DFT results

compound; space group; system; functional; remark; result
low-density non-crystalline InGaZnO4 (mass density 5.24 g/cm³); -; "O atom (bonded to 3 In and 1 Zn; 3.85 Å from the defect) at an O vacancy (charge 0; the missing O was bonded to 2 In, 1 Ga and 1 Zn; nearest metals Ga at 1.6 Å, Zn at 1.7 Å, In at 2.5 Å, In at 3.2 Å and Ga at 3.8 Å)"; r2SCAN meta-GGA; "not checked against measurements; a learned potential made the glass; with the core hole its sign may differ"; "O 1s XPS binding energy shift (initial-state approximation) referenced to the mean of all O sites in the defect-free film 0.14 eV; defect-induced initial-state shift in the O 1s binding energy of the same atom -0.09 eV"
pair of neutral Br and Ta atoms in vacuum; -; μ < 0 if Ta is δ−, lowest-energy electronic solution found; scalar-relativistic r²SCAN; -; "μ(R = 1.4 Å) -0.09 D; μ(R = 1.5 Å) 0.11 D; μ(R = 1.6 Å) 0.18 D; μ(R = 1.8 Å) 0.18 D; μ(R = 2 Å) 0.83 D; μ(R = 2.2 Å) 1.59 D"
SnO2 (P42/mnm) with a substitutional niobium concentration of 1.7×10²¹ cm⁻³ (6.25% of the tin positions); -; non-SOC calculation, ordered array of neutral impurities, host at its undoped r2SCAN lattice constants; LAK on r²SCAN geometries; "not checked against measurements; dopant states pin the Fermi level, so the carrier count is an estimate"; "M_tot per dopant 0.92 μ_B; local magnetic moment of Nb 0.70 μ_B; spin magnetic moment on the atoms coordinating Nb -0.05 μ_B"
the fcc Ir(111) / about 5 Å of melt-quenched TaN / fcc Ir(111) junction; -; the lowest in energy of 3 small samples, listed from the bottom up, close-packed rows parallel, the two leads twinned; r²SCAN + Landauer transport; "this method missed its lab check on sharp joins of pure metals; a learned potential made the glass"; "ASR (area-specific resistance) 5.84 fΩ m²; mean electron reflection probability 91.7 %; Landauer conductance divided by cross-sectional area 0.1571 ×10¹⁵ S/m²"
OH-terminated α-cristobalite SiO2(101) bearing 4.9 single Si–OH groups per square nanometer; -; "F atom (bonded to Nb; accepting an H bond from O; one of 4 alike) of intact adsorbed NbF5, coverage 0.61 × 10¹⁴ cm⁻²"; r²SCAN ΔSCF on r²SCAN+rVV10 geometries; not checked against measurements; "F 1s binding energy shift vs. Nb-bonded F in gaseous NbF5 (F–Nb bond length 1.87 Å) -0.96 eV; initial-state part of the F 1s shift (relative to F bonded to Nb in gaseous NbF5, 1.87 Å from its heavy neighbour) -0.15 eV; final-state (screening) part of the F 1s shift (relative to F bonded to Nb in gaseous NbF5, 1.87 Å from its heavy neighbour) -0.81 eV"
reaction TaCp(NH)(CO)2* → TaCp(NH)(CO)* + CO* on N-terminated ε-TaN(10-11); -; -; optB88-vdW//rev-vdW-DF2; this method puts whole depositions too far uphill; reaction energy with each species adsorbed separately -0.12 eV
gas-phase dissociative electron attachment e⁻ + Si(NH2)(NMe2)3 → Si(NH2)(NMe2)2⁻ + NMe2; -; -; B2GP-PLYP-D3(BJ)//ωB97X-D3(BJ); not checked against measurements; reaction threshold energy from thermochemistry at 0 K 3.33 eV
single-layer Ga2S3 with an α-In2Se3-type structure; -; at +2% biaxial strain, in a form that is polar, but stacked as AbBaC, on the polar form's lattice; r²SCAN+rVV10; not checked against measurements; energy relative to the polar form 3.81 meV per 5-atom cell
the aqueous cleavage of the Si-O bond of Si(OSiH3)2(CH3)-OSiH3 (a cluster model of a low-k organosilicate) by water (helped by NH3); -; 3 further explicit waters, etchant at 1 mol/L, associative path; LC-ωPBE-D3(BJ)/SMD//B3LYP-D4; this method missed its lab check; "Gibbs free energy of activation ΔG‡ at 25 °C for the greatest climb from the reactants or any previously reached minimum 76.7 kJ/mol; decadic logarithm of the Eyring–Polanyi rate per bond in s⁻¹ at 25 °C with etchant at 1 mol dm⁻³ -0.7"
bare Mo(110); -; "surface Mo atom (bonded to 10 Mo, and to C and Al of the adsorbate; 0.1 Å above the adsorbate-free surface's top heavy atom) beside reacted AlEt3 (split into C4H10Al (on Mo) and C2H5 (on Mo)), coverage 0.89 per nm²"; RPBE ΔSCF on r²SCAN+rVV10 geometries; "its lab check passed, but had no case like this; other products may be lower"; "Mo 3d5/2 binding energy (referenced to the Fermi level, calibrated to one measured line) 227.78 eV; ΔBE(Mo 3d5/2) vs. the substrate peak -0.11 eV"
Rh adatom at a close-packed step edge on Rh(100); -; -; transition-state theory on r²SCAN+rVV10 with PBEsol's prefactor; "this method missed its lab check on barriers; the program warned about an electronic state; the slab's magnetism may be an artefact"; "ledge-diffusion hop rate per path along the step bottom at 25 °C 0.62 s⁻¹; ledge-diffusion hop rate per path along the step bottom at 100 °C 240 s⁻¹; ledge-diffusion hop rate per path along the step bottom at 250 °C 220000 s⁻¹; ledge-diffusion hop rate per path along the step bottom at 400 °C 9.5e+06 s⁻¹"
the gas-phase dissociation NbCl4(SMe) → NbCl4 + SMe; -; -; PBE0-D3(BJ)//ωB97X-D3(BJ); not checked against measurements; bond dissociation energy D_0 2.06 eV
a-GaZnO (Ga:Zn = 5:1); -; "O atom (bonded to 3 Ga; 3.18 Å from the defect) at interstitial H (charge +1; as a hydroxyl; nearest metals Ga at 2.4 Å, Ga at 2.6 Å, Ga at 2.6 Å, Ga at 2.8 Å and Ga at 3.4 Å)"; HSE06 on r²SCAN geometries; "such values missed their lab check; a learned potential made the glass; includes a lasting rearrangement of the glass"; ¹⁷O NMR quadrupolar coupling parameter C_Q 6.45 MHz
amorphous HfO2 surface with an OH density of 6.7 nm⁻²; -; "reaction O-H* + Hf(MeCp)2Me(OMe) → O-Hf(MeCp)2(OMe)* + CH4 (Hf(MeCp)2Me(OMe) = methoxo(methyl)bis(methylcyclopentadienyl)hafnium) at a full inhibitor layer of (dimethylamino)trimethylsilane (bound by SiMe3(NMe2) + H* → SiC3H9* + C2H7N; 2.5 per nm²), less one molecule per cell,, cell footprint 1.19 nm²"; ωB97M-V//r²SCAN+rVV10; "not checked against measurements; a spectator ligand has slipped on or left its metal; one patch of a glass that a learned potential made; the separated products may be too high"; reaction energy including product desorption, relative to the separated reactants -1.13 eV
CuAl; C2/m, no. 12; off-center H on the Al site, Al(2d) site, cell angle β = 125°; r2SCAN meta-GGA; -; "defect relaxation volume (240-site supercell) -4.7 Å3; nearest defect atom–Cu distance 1.65 Å; Δr(H), displacement of the defect atom from the site centre 1.23 Å; net atomic charge of the H defect atom from Bader analysis -0.48 e"
amorphous Ta2O5 surface with an OH density of 4.7 nm⁻²; -; "tetrakis(dimethylamido)hafnium adsorbed on a full inhibitor layer of butanethiol (bound by BuSH + OH* → C4H9S* + H2O; 3.1 per nm²), cell footprint 1.27 nm²"; r²SCAN+rVV10; "one patch of a glass that a learned potential made; the slab has a lower form"; "nearest-neighbor distance from the molecule's Hf to inhibitor S 2.71 Å; minimum interatomic distance between N of the adsorbed molecule and Ta of the substrate surface 2.19 Å; height of the precursor's Hf relative to the undisturbed layer's topmost non-H atom -1.2 Å; net Bader charge of the adsorbed molecule 0.11 e"
borosilicate glass (BSG) with 4 B atoms per 15 Si atoms (Si30B8O72 cell); -; reaction B-O + HF → B-F + H-O of one molecule with one B-O bond, for one 1.37 Å B–O bond chosen for a low-energy transition state, attacked B bonded to 3 O, leaving O bonded to 1 B and 1 Si with a bond angle of 125°; transition-state theory on r²SCAN+rVV10; "not checked against measurements; the glass is a bond-switching model; may be several orders of magnitude too high; the attacked bond doesn't fully break; no tunnelling or back reaction"; "lg k at 25 °C (rate constant k in s⁻¹, reactant molecule already beside the bond) -1.1; log10 per-bond rate (s⁻¹, equilibrated with 1 bar of gas, 25 °C) -1.2"
fluorinated β-Ga2O3(010), with 2.9 terminal F and 8.7 bridging F per nm²; -; -; PBEsol ΔSCF on r²SCAN+rVV10 geometries; "its lab check passed, but had no case like this; the surface is metastable, as it has a lower form"; vacuum-referenced O 1s XPS binding energy of the interior component at a depth of roughly 5 Å (calibrated to a single measured peak) 537.90 eV
gas-phase dissociative ionization e⁻ + Ta(NtBu)Cl → TaCl + NtBu⁺ (rearranged) + 2 e⁻; -; -; B2GP-PLYP-D3(BJ)//ωB97X-D3(BJ); "not checked against measurements; includes a large, rough spin-orbit shift; a ground state's spin is unsure; spin-contaminated"; reaction threshold energy from thermochemistry at 0 K 12.30 eV
4H-SiC; P63mc; P on C's site, 4H polytype, quasi-cubic (k) C site, charge +1, no free-carrier scattering, 1e20 defects/cm³, averaged over directions; PBEsol (partly with r²SCAN force constants) + T-matrix and Boltzmann transport; "the same calculation in r2SCAN missed its lab check on dopants that give free carriers; the defect's scattering is probably a little low"; "κph at room temperature for a 20 nm phonon-boundary scattering length 26.0 W/mK; κph at room temperature for a 100 nm phonon-boundary scattering length 60.3 W/mK; κph at room temperature for a 1000 nm phonon-boundary scattering length 133 W/mK"
the gas-phase dissociative electron attachment e⁻ + HfBr(NMe2)2 → HfBr(NMe2) + NMe2⁻; -; -; PBE0-D3(BJ)//ωB97X-D3(BJ); "not checked against measurements; the spin-orbit correction may lower a closed shell slightly too much"; reaction threshold energy from thermochemistry at 0 K 3.52 eV
pair of neutral W and Au atoms in vacuum; -; lowest-energy state found, with respect to the isolated atoms; scalar-relativistic r²SCAN; "not checked against measurements; lacks spin-orbit coupling, which matters here"; "interaction potential at an internuclear distance of 1.1 Å 192.5 eV; interaction potential at an internuclear distance of 1.2 Å 120.6 eV; interaction potential at an internuclear distance of 1.3 Å 76.18 eV; interaction potential at an internuclear distance of 1.4 Å 48.34 eV; interaction potential at an internuclear distance of 1.5 Å 30.45 eV; interaction potential at an internuclear distance of 1.6 Å 18.65 eV"
Ca3Ir4Ge4; I-43m, no. 217; r2SCAN lattice parameters and atomic positions; HSE06 hybrid DFT; -; vF (Fermi-surface average) 3.26 ×10⁵ m/s
pristine TiN(100); -; ordered monolayer of the thiol C4H10S (R-SH → RS* + ½ H2, R = butyl), 3.74 molecules per square nanometre, with 1 in the computational cell; optB88-vdW on rev-vdW-DF2 geometries; "this kind of calculation missed its lab check; such changes were mostly too negative; noisy by about 0.05 eV"; overlayer-induced change in work function ΔW 0.89 eV